Formula & Space group & System & Functional & Remark & Result \\
\hline
atomic C adsorbed on Al-terminated γ-TiAl(110) precovered with 17.5 Al per nm² & - & periodic surface cell of 1.37 square nanometres & RPBE//rev-vdW-DF2 & the same calculation in rev-vdW-DF2 missed its lab check on clean surfaces & E$_{form}$ using CH$_4$ gas and H$_2$ gas as references 2.61 eV; ΔΔE_ads vs. clean surface (positive = weaker binding) 0.97 eV \\
wurtzite AlN & P63mc & Ta on Al's site, charge +1, spin 1/2, about Cs symmetry & PBEsol on HSE06 geometries & - & total spin-up minus spin-down population of the Al atoms 0.15 electrons; total spin-up minus spin-down population of the N atoms 0.25 electrons; total spin-up minus spin-down population of the Ta atoms 0.60 electrons \\
Si2N2O & Cmc21 & Mn on Si's site, charge -2, spin 5/2, about C1 symmetry, nucleus: Si with 1 O at 1.64 Å and 3 N at 1.64 to 1.75 Å, 3.0 Å from the atom with the most spin & PBEsol on HSE06 geometries & the isotropic part lacks core polarization & isotropic hyperfine interaction with the ²⁹Si nucleus -4.96 MHz; A$_{dip}$(²⁹Si) (A∥ = A$_{iso}$ + 2A_dip) -0.50 MHz \\
a-GaZnO (Ga:Zn = 5:1) & - & O atom (bonded to 1 Ga and 2 Zn; to 2 Ga and 2 Zn without the defect; 3.31 Å from the defect) at interstitial H (charge -1; as a hydroxyl; nearest metals Zn at 2.5 Å, Ga at 2.5 Å, Ga at 2.6 Å, Ga at 2.6 Å and Ga at 2.8 Å) & DFT (r2SCAN) & not checked against measurements; a learned potential made the glass; metals trap two of the electrons; without the cell's charged background, about 0.2 eV higher per unit of positive charge; with the core hole its sign may differ & initial-state O 1s binding energy relative to the average for oxygen in the defect-free film 0.03 eV; initial-state O 1s core-level binding energy shift relative to the same atom in the defect-free structure 0.13 eV \\
Si(100)-(2×1):H (one H per dimer atom) after exchange of 3.4 H per nm² for F & - & one impact of a neutral 25 eV Ar atom, normal incidence, b(F) = 1.44 Å and b(Si) = 1.75 Å, with F 1.5 Å above the top and Si at it, T$_s$ = 0 K & r2SCAN+rVV10 on r2SCAN geometries & not checked against measurements; one trajectory, not a mean & net energy change of the relaxed slab plus any departed species at rest, relative to the pristine slab and the free projectile 2.10 eV \\
polar o-HfO$_2$ with 12.5% of the cations replaced by Ti & - & biaxially strained (0%) (111) film, single Hf$_{28}$Ti$_4$O$_{64}$ SQS, coherent polarization reversal by exchange of the polar and nonpolar spacer layers & HSE06 on r2SCAN+rVV10 geometries & not checked against measurements; may be too low, as this method's own top may lie elsewhere & polarisation switching barrier 22.2 meV per formula unit \\
t-ZrO$_2$ (101) slab in vacuum (P42/nmc, 6 cation layers) & - & indexed on a 3.6 × 3.6 × 5.2 Å cell, bare, doped with 1 Nb for Zr and 1 N for O per 45 Å² cell, dopants in the middle layers & r2SCAN+rVV10 & not checked against measurements & Nb doping energy relative to monoclinic NbON as reactant and monoclinic ZrO$_2$ as product 0.583 eV per Nb; absolute value of the change in the vacuum potential jump on dopant incorporation 0.07 eV \\
α-In$_2$Se$_3$-structured GaInSe$_2$Te monolayer ordered Se-Ga-Te-In-Se from its bottom face & - & polar form = fourfold metal below, reversed form = fourfold metal above, evaluated at the polar form's lattice & DFT (r2SCAN) & not checked against measurements & valence-band maximum (VBM) vs. vacuum above the slab -4.791 eV; CB edge position vs. top vacuum level -4.331 eV \\